Calculated properties

Calculations on gaseous Nb(OMe)3 (name: trimethoxoniobium) with ωB97M-V//ωB97X-D3(BJ) yield a Nb 5s component of the MO hosting the attached electron after geometry relaxation of the anion of 49 %, a Nb 4d component of the MO hosting the attached electron after geometry relaxation of the anion of 44 %, a fraction of the excess-electron orbital not spanned by the occupied free-atom shells at the anion equilibrium geometry of 4 % and an rms radius of the added electron's orbital at the anion equilibrium geometry of 2.4 Å.